Calculated properties

TM gives the Sn₃Se₄ (001) surface (space group C2/m) (6.2 Å slab) an ionization energy of 4.9 eV.
PBEsol predicts that the BaLa₈Ir₄ (110) surface (space group C2/m) (4.1 Å slab) has a workfunction of 2.7 eV.
PET-MAD-S 1.6+D3(BJ) (machine-learned potential) predicts that AsPN₂F₄ (space group Cm) has a maximum zone-centre vibrational frequency of the computational cell of 1225 1/cm and an energy of mixing ΔE_mix (reference states: PNF₂ and AsNF₂, both in space group Cmc21) of 7.787 meV/atom.
LDA gives the TiV₂Ru (110) surface (space group F-43m) (4.2 Å slab) a workfunction of 4.1 eV.
HSE06 gives a neutral germanium vacancy in Pd₂Ge (space group I4/mmm) (supercell of 24 atoms) a D(E) averaged from about 0.4 eV below to about 0.4 eV above EF of 0.260 states/eV per atom.
r2SCAN gives the neutral hydrogen interstitial in InGa₃Al₂N₆ (space group C222) (relative to the pure elements, supercell of 24 atoms) a ΔEf of 3.1 eV.
MS0 gives Pb₂Sb₂O₄ICl (space group Amm2) a volume per atom of 21 Å³/atom.
SevenNet-0 (machine-learned potential) predicts that Mg₄MnCd₃S₄Te₄ (space group Cm) has a ΔHf of -0.8 eV atom⁻¹.